Simulation summary

We ran PBEsol + Kubo-Greenwood on randomly placed Si atoms on Ru sites in Ru (P63/mmc) (12.0 per 100 lattice sites, atoms at rest, averaged over directions) (remark: not checked against measurements) and found that its residual resistivity ρ0 is 73.3 μΩ·cm and its ρ_res/c (c = defect concentration) is 6.1 μΩ cm per % of sites.

We ran RPBE ΔSCF on r2SCAN+rVV10 geometries on a surface Al atom (bonded to 6 Ni and 3 Al, and to Cl of the adsorbate; 0.2 Å above the adsorbate-free surface's top heavy atom) beside reacted GaCl3 (split into Cl2Ga (on Al and Ni) and Cl (on Al and Ni)) on bare (110) face of NiAl (areal coverage of 1.08 per square nanometer) (remark: its lab check passed, but had no case like this; its calibration, in a metal, may not carry over; other products may be lower) and found that its Fermi-referenced Al 2p3/2 XPS binding energy calibrated to a single measured peak is 72.97 eV.

We ran r2SCAN-D4//ωB97X-D3(BJ) on the gas-phase dissociative ionization e⁻ + TeOF → TeO⁺ + F + 2 e⁻ (remark: not checked against measurements) and found that its thermochemical threshold Eth(0 K) is 13.16 eV.

When the aqueous cleavage of the Si-N bond of Si(NH2)2-NH in the ring Si(NH2)2NH(SiH2NH) (a cluster model of silicon nitride) by HF with H3O⁺ (1 M pre-complexed etchant, +3 explicit H2O, associative route, alternative to the lowest route found) is calculated with LC-ωPBE-D3(BJ)/SMD//B3LYP-D4 (remark: this method missed its lab check; ωB97M-V's Si-N barriers are far below those from measured etch rates), the Gibbs energy of activation at 25 °C taken as the largest increase from the reactants or any preceding minimum is 17.8 kJ mol⁻¹.

When the aqueous cleavage of the Si-N bond of Si(NH2)2F-NHSiH3 (a cluster model of silicon nitride) by H3PO4 with H3O⁺ (3 further explicit waters, etchant at 1 mol/L, its parts already together, associative path) is calculated with ωB97M-V/SMD//B3LYP-D4 (remark: this method missed its lab check), the ΔG(isolated reactants → H-transfer TS4) at 25 °C is -83.3 kJ mol⁻¹, the ΔG(separated reactants → adduct Int4) at 25 °C is -117.6 kJ mol⁻¹, the Gibbs free energy of the fifth intermediate (adduct) relative to the separated reactants at 25 °C is -134.6 kJ mol⁻¹, the Gibbs energy of the sixth activated complex (Si-N cleavage) minus the summed Gibbs energies of the isolated reactants at 25 °C is -88.9 kJ mol⁻¹ and the ΔG(separated reactants → product complex) at 25 °C is -129.8 kJ mol⁻¹.

When the reaction [CHO2]* + Hf(NMe2)4 → NMe2* + [CHO2]Hf(NMe2)3 (Hf(NMe2)4 = tetrakis(dimethylamido)hafnium) at a full inhibitor layer of HCOOH (bound by HCOOH + OH* → CHO2* + H2O; 4.1 per nm²) on a-SiO2 with an OH site density of 4.1 sites/nm² (at a gas pressure of 10 Pa, in a 1.45 nm² simulation cell) is calculated with transition-state theory on HSE06-D3(BJ)//r2SCAN+rVV10 (remark: not checked against measurements; an unconfirmed saddle; one patch of a glass that a learned potential made; the slab has a lower form; with estimated vibrations), the lg(r_net / s⁻¹) per site, competing pathways excluded, T = 150 °C is -12.5, the lg(r_net / s⁻¹) per site, competing pathways excluded, T = 250 °C is -11.2 and the lg(r_net / s⁻¹) per site, competing pathways excluded, T = 350 °C is -10.2.

When tricarbonyl(trimethylenemethane)ruthenium adsorbed on a full inhibitor layer of acetic acid (bound by AcOH → C2H3O2* + ½ H2; 5.6 per nm²), less one molecule per cell, on bare (100) face of TiN (in-plane cell area 1.78 nm²) is calculated with optB88-vdW//r2SCAN+rVV10 (remark: not checked against measurements), the molecular ΔE_ads (negative for binding) is -1.15 eV.

We ran HSE06 on r2SCAN geometries on an In atom (bonded to 6 O; 3.94 Å from the defect) at an O vacancy (charge 0; the missing O was bonded to 2 In and 3 Zn; nearest metals Zn at 1.7 Å, In at 2.0 Å, Zn at 2.2 Å, Zn at 2.6 Å and In at 2.6 Å) in amorphous In-Zn oxide (In:Zn = 1:1) (remark: such values missed their lab check, which had only other elements; a learned potential made the glass) and found that its ¹¹⁵In C_Q is 144 MHz.

When a single gas-phase pair of neutral Xe and Ta atoms (lowest electronic state found, relative to the separated-atom limit) is calculated with scalar-relativistic MP2 (remark: not checked against measurements), the pair potential V(r) at r = 0.6 Å is 2286.2 eV, the pair potential V(r) at r = 0.7 Å is 1308.9 eV, the pair potential V(r) at r = 0.8 Å is 777.3 eV, the pair potential V(r) at r = 0.9 Å is 484.5 eV, the pair potential V(r) at r = 1 Å is 313.1 eV and the pair potential V(r) at r = 1.1 Å is 206.3 eV.

We ran PBEsol ΔSCF on HSE06 geometries on an O atom (bonded to 1 Si at 1.59 Å and 1 Hf at 1.99 Å with an angle of 130°; bonded to the added Hf; 1.9 Å into the amorphous SiO2 from the interface) at interstitial Hf (charge +4; 1.4 Å into the amorphous SiO2 from the interface) in a stack of monoclinic-phase (001) HfO2 on top of a-SiO2 (remark: atoms' shifts narrowly missed their lab check; one small model of the interface; includes a wider rearrangement of the stack; atoms move off their sites; includes this model's interface dipole) and found that its EB(O 1s) − mean EB(O 1s, interior of defect-free monoclinic HfO2) is 1.81 eV, its O 1s ΔBE, initial-state part (ref. mean line inside defect-free m-HfO2) is 1.10 eV and its final-state component of the O 1s CLS vs. the mean line in the interior of pristine m-HfO2 is 0.71 eV.

We ran PBEsol + Boltzmann transport with a constant mean free path on CrB-type CaSi (structure optimized with r2SCAN, axes chosen so that b > a > c) (remark: the same calculation in r2SCAN missed its lab check; the mean Hall coefficient's sign depends on the scattering that is assumed; so anisotropic that a polycrystal's value can lie far from the mean) and found that its low-field ordinary Hall constant at 295 K for a field applied along the a direction (positive if hole-like) is -12.2 ×10⁻¹⁰ m³/C, its ordinary Hall coefficient for B ∥ b and ωcτ ≪ 1 at 295 K (RH < 0 for electrons) is 4.26 ×10⁻¹⁰ m³/C, its normal Hall coefficient at 295 K in a weak magnetic field parallel to c (negative for n-type conduction) is -0.096 ×10⁻¹⁰ m³/C and its 295 K ordinary Hall coeff. (low field, avg. over directions, − for electrons, + for holes) is -2.68 ×10⁻¹⁰ m³/C.

When the reaction O-H* + SiH3(NiPr2) → O-SiH3* + HNiPr2 (first ligand exchange) on Ge(100)-(2×1) with 0.5 ML OH and 0.5 ML H, one of each per dimer, every OH on the same side of the dimer row (in-plane supercell area 1.28 nm²) is calculated with r2SCAN+rVV10, the d(Si-O) of the new bond, product is 1.64 Å.

We ran r2SCAN-D4//rev-vdW-DF2 on solid Zn(C9H7N2)2 (C9H7N2 has SMILES c1ccc(-c2ccc[n-]2)nc1) (crystalline molecular solid of P41212 symmetry, 4 formula units per primitive unit cell) (remark: the same calculation in rev-vdW-DF2 missed its lab check on differences between like compounds) and found that its magnitude of the static lattice energy (vibrations neglected) is 146.8 kJ mol⁻¹, its ΔH_sub(298 K) estimated as ΔE_static − 2RT is 141.8 kJ mol⁻¹ and its change in D4 dispersion energy on sublimation (static, gas minus crystal) is 81.9 kJ mol⁻¹.

We ran hybrid DFT (HSE06) on a lithium atom occupying a gallium lattice site (Li_Ga) in ZnInGaO4 (#160) (ordered host, defect in charge state -2) (remark: its small supercell probably lowers the symmetry) and found that its on-site IFC of Li (softest axis) is 2.7 eV/Å², its intermediate principal value of the onsite force-constant tensor Φii of the lithium atom is 4.5 eV/Å² and its on-site IFC of Li (stiffest axis) is 4.5 eV/Å².

When interstitial O in a non-crystalline In-Ga-Zn mixed oxide (In:Ga:Zn = 10:1:1 by moles of metal) (site mean) is calculated with HSE06 (relaxed in HSE06) (remark: a learned potential made the glass; not checked against measurements, and a related check on crystals missed), the charge-state transition level (0/−) under the CBM is 0.28 eV, the charge-state transition level (−/2−) under the CBM is 0.93 eV, the charge-state transition level (0/2−) referenced to the VBM is 1.52 eV, the charge-state transition level (0/−) referenced to the VBM is 1.85 eV and the charge-state transition level (−/2−) referenced to the VBM is 1.22 eV.

We ran ωB97M(2)//PBE0-D3(BJ) on the gas-phase reaction SiCl(OiPr)3 → Si(OiPr)3 + Cl and found that its ΔH_diss(298 K) of the bond is 508.8 kJ mol⁻¹.

When the gas-phase ion-pair formation e⁻ + Hdmpd → (CH3)2CCHCCH2⁺ + CH3⁻ + e⁻ (parent molecule: 2,4-dimethyl-1,3-pentadiene) is calculated with r2SCAN-D4//ωB97X-D3(BJ) (remark: not checked against measurements), the thermochemical threshold Eth(0 K) is 10.00 eV.

When rutile TiO2 with 1 Ti replaced by Zr in a supercell of 8 formula units ((101)-oriented film, in-plane lattice constants fixed to those of IrO2, space group P-1) is calculated with DFT (PBEsol) (remark: not checked against measurements; for one orientation of the dopants), the elastic strain energy relative to the stress-free state is 29.2 meV per formula unit, the average in-plane stress σ_avg (> 0 for tension) is -6.8 GPa, the imposed in-plane lattice strain via the basal cell edge (+ = tensile) is -3.49 % and the in-plane strain imposed via lattice parameter c (positive = tensile) is 5.83 %.

When aqueous [In(C5H7O2)(H2O)4]²⁺ (octahedral, singlet, ligand bound by 2 carbonyl O; ligand, in any protonation state: acetylacetonate) is calculated with B3LYP-D4/C-PCM with no outer waters (remark: a structure keeps a stray imaginary mode), the bond length from In to the ligand's carbonyl O is 2.120 Å, the shortest indium–water bond length is 2.211 Å and the d_max(In–OH2) is 2.235 Å.

When the initial uptake of bis(ethylcyclopentadienyl)ruthenium after the inhibitor 3-hexyne (100 Pa; a full layer wherever it stays) on uncovered Cu(111) compared with a SiOCH surrogate, methylated amorphous SiO2 carrying 2.8 Si-bound CH3 and 1.4 OH per nm² (gas-phase precursor at a pressure of 10 Pa) is calculated with transition-state theory on optB88-vdW//r2SCAN+rVV10 (no better than guessing on published processes) (remark: r2SCAN+rVV10 missed its lab check on sticking probabilities; first steps on ideal surfaces, not a film's selectivity; one patch of a glass that a learned potential made; the limits are for a further step that takes 1 s or no time; the slab may have a lower form; this approach missed its lab check on selectivity; uptake on Cu(111) is rough; uptake on SiOCH may be too high), the lower bound on log10(r_uptake on Cu(111) / r_uptake on SiOCH) at 150 °C is 9.4, the lower bound on log10(r_uptake on Cu(111) / r_uptake on SiOCH) at 250 °C is 9.8, the lower bound on log10(r_uptake on Cu(111) / r_uptake on SiOCH) at 350 °C is 7.6, the upper limit of the log10 uptake-rate ratio Cu(111)/SiOCH at 150 °C is 18.1, the upper limit of the log10 uptake-rate ratio Cu(111)/SiOCH at 250 °C is 13.2 and the upper limit of the log10 uptake-rate ratio Cu(111)/SiOCH at 350 °C is 10.4.

We ran DFT (r2SCAN) on mode I cleavage on (210) in NaCl (#225) (cleaved between atomic layers 1.25 Å apart, each surface terminated by both Na and Cl) (remark: on a k-mesh that may miss the band edges) and found that its calculated bandgap at a rigid opening displacement of 0.15 Å is 5.96 eV, its calculated bandgap at a rigid opening displacement of 0.3 Å is 5.89 eV, its calculated bandgap at a rigid opening displacement of 0.45 Å is 5.82 eV, its calculated bandgap at a rigid opening displacement of 0.56 Å is 5.76 eV, its calculated bandgap at a rigid opening displacement of 0.6 Å is 5.74 eV and its calculated bandgap at a rigid opening displacement of 0.8 Å is 5.65 eV.

We ran DFT (r2SCAN) on an O atom (neighbours Ga at 1.91 Å (which has 4 O), Ga at 1.92 Å (4 O), In at 2.24 Å (6 O), In at 2.26 Å (6 O)) in amorphous indium gallium oxide with an atomic In:Ga ratio of 2:1 (defect-free quenched configuration #1) (remark: not checked against measurements; a learned potential made the glass) and found that its initial-state O 1s binding energy relative to the average for oxygen in the defect-free film is 0.89 eV.

We ran transition-state theory with Eckart tunneling on PBE0-D3(BJ)//ωB97X-D3(BJ) on TiBr4 + SiCl4 → TiBr3Cl + SiBrCl3 (gas-phase ligand exchange) (remark: not checked against measurements) and found that its log10(k∞/cm³ molecule⁻¹ s⁻¹) at 100 °C is -31.1, its log10(k∞/cm³ molecule⁻¹ s⁻¹) at 200 °C is -27.6, its log10(k∞/cm³ molecule⁻¹ s⁻¹) at 300 °C is -25.3 and its log10(k∞/cm³ molecule⁻¹ s⁻¹) at 400 °C is -23.6.

When the reaction [C5H7O2]* + Ru(tmm)(CO)3 → [C5H7O2]Ru(tmm)(CO)2* + CO (Ru(tmm)(CO)3 = tricarbonyl(trimethylenemethane)ruthenium) at a full inhibitor layer of acetylacetone (enol) (bound by Hacac + OH* → C5H7O2* + H2O; 3.6 per nm²) on a-Al2O3 with an OH site density of 7.2 sites/nm² (at a gas pressure of 10 Pa, in a 1.11 nm² simulation cell) is calculated with transition-state theory on r2SCAN+rVV10 (remark: not checked against measurements; an unconfirmed saddle; one patch of a glass that a learned potential made; the slab has a lower form; with estimated vibrations), the Arrhenius activation energy of the reaction from the adsorbed state at 250 °C is 1.78 eV, the log10 of the first-order pre-exponential factor for reaction of the adsorbed species in s⁻¹ at 250 °C is 12.0, the log10 of the rate constant from the adsorbed state in s⁻¹ at 250 °C is -5.2, the base-10 logarithm of the reverse rate coefficient in s⁻¹ at 250 °C is 9.5 and the log10 of the reaction probability at 250 °C is -18.3.